First-principles data

HSE06@PBE gives W2SSe3 (P3m1) a calculated energy gap of 1.2 eV.

PBEsol gives HfSiC2 (P63mc) (+1.5% uniaxial strain along [11-20]) a V/N of 13 Å³ per atom.